Simulation summary

thermal ALD of Ru on Ru(0001) from Ru(PhEt)(chd), then HCHO, doses: 10 Pa for 2 s then 100 Pa for 10 s, with 5 s purges, PhEt: ethylbenzene, chd: 1,3-cyclohexadiene | a mean-field microkinetic model on optB88-vdW//rev-vdW-DF2 (worse than guessing on published processes) (remark: this model missed its lab check; the model has no sink for the precursor's carbon, so any that stays limits growth; unlimited, CVD-like growth from an endless supply of gas, with solid C favoured) | net growth per cycle of ruthenium at a deposition temperature of 400 °C: 0.16 atoms/nm²